DFT results

GFN1-xTB (tight binding) run on wurtzite CGe [No. 186], wurtzite-type initial configuration finished: volume = 12 Å³ per atom